Calculated properties

[SOGGA] triclinic AgAu3Hg4SeS3 (P1, #1) (remark: doubtful: it includes the strain energy of another functional's geometry): energy of mixing ΔE_mix (reference states: AgAu3Hg4S4 and AgAu3Hg4Se4, both in space group P-1) = 1.221 meV atom⁻¹